DFT results

* rutile germanium(IV) oxide, Cu_Ge, charge -1, spin 1, about D2h symmetry, nucleus: Ge with 6 O at 1.84 to 1.92 Å, 2.85 Å from the atom with the most spin, mean of 2 alike: r²SCAN on HSE06 geometries (remark: the isotropic part lacks core polarization) isotropic ⁷³Ge hyperfine coupling a 4.76 MHz, axial ⁷³Ge hyperfine coupling b (A∥ = a + 2b) 0.07 MHz
* Ge (germanium), Ge_i, at the measured lattice, charge +1, spin 1/2, about Cs symmetry, nucleus: Ge with 4 Ge at 2.44 to 2.45 Å, 5.68 Å from the atom with the most spin, mean of 2 alike: PBEsol on HSE06 geometries (remark: this charge is never the stable one; the isotropic part lacks core polarization) isotropic ⁷³Ge hyperfine coupling a -11.6 MHz, axial ⁷³Ge hyperfine coupling b (A∥ = a + 2b) -1.11 MHz